{"compound": "Zn4Fe11O20", "space_group": "I41/a", "method": "r²SCAN+U", "net moment [μB per atom]": 0.0}
{"compound": "monoclinic SrCaFeRuO₆", "space_group": "P2₁, monoclinic", "method": "r2SCAN", "volume [Å³ per atom]": 12}
{"compound": "AlSiSe", "space_group": "R-3m", "method": "r²SCAN+rVV10", "energy to give off solid Se [eV per Se atom]": 1.71}
{"compound": "trigonal SrLaCuN₂", "space_group": "P-3m1, trigonal", "method": "r2SCAN", "energy of formation [eV per atom]": -0.8}